{"formula": "amorphous InGaZnO4 (cooled at 270 K/ps)", "case": "O atom (bonded to 1 In and 2 Ga at 1.87 to 2.20 Å), defect-free, quenched sample 2", "xc": "DFT-r2SCAN", "remark": "such values missed their lab check; a learned potential made the glass", "electric quadrupole coupling constant C_Q of the O-17 nucleus [MHz]": 5.50, "asymmetry η_Q of the quadrupole coupling tensor": 0.75}